[r²SCAN] Mo3Cr5 [Cmmm, #65]: mean Bader atomic volume of molybdenum = 15.5 Å3, mean Bader atomic volume of chromium = 13.5 Å3